Computed values

With r2SCAN+SOC, we obtain for Y2Al3Si2 [C2/m] (-3.6% biaxial (100) strain at constant perpendicular cell length) a density of states within about 0.2 eV of the Fermi level of 0.276 states/eV per atom.